First-principles data

ωB97M-V without VV10//ωB97X-D3(BJ) run on gaseous Pt(CO)2(NMe3), name: dicarbonyl(trimethylamine)platinum finished: dipole moment = 5.39 D
rev-vdW-DF2 run on gaseous Pt(C9H12F6NO2)2 (C9H12F6NO2 has SMILES COCCN=C(C)CC([O-])(C(F)(F)F)C(F)(F)F), from the crystal with space group P-1, 1 formula unit per primitive cell, hypothetical packing copied from the Pd analogue finished: dipole moment = 0.00 D, lowest harmonic wavenumber = 15 cm-1, mean Pt-O bond length = 2.030 Å, mean Pt-N bond length = 2.021 Å
ωB97X-D3(BJ) run on gaseous W(CH3O)4Cl finished: dipole moment = 3.08 D
rev-vdW-DF2 run on gaseous In2(C5H9O2)2(C4H9)4 (C5H9O2 has SMILES [O-]CC1CCCO1, C4H9 has SMILES [CH2-]C(C)C), from the crystal with space group P-1, 1 formula unit per primitive cell, hypothetical packing copied from the Al analogue finished: dipole moment = 0.00 D, lowest harmonic wavenumber = 21 cm-1, mean In-O bond length = 2.376 Å, mean In-C bond length = 2.184 Å
ωB97X-D3(BJ) run on gaseous Ta(OH)Br4 finished: dipole moment = 1.47 D
ωB97X-D3(BJ) run on gaseous In(OH)2Cl finished: dipole moment = 0.86 D
ωB97X-D3(BJ) run on gaseous Zr(C2H5)2F2 finished: dipole moment = 1.93 D
ωB97X-D3(BJ) run on gaseous Co(CH3CH(CH3)O)Cl finished: dipole moment = 2.95 D